Sb on Ga's site in wurtzite GaN (P63mc) (charge 0, atom: Sb with 4 N at 2.09 to 2.67 Å, part of the defect) was studied in r2SCAN, where its Bader charge of Sb (ground state) equals 1.55 e.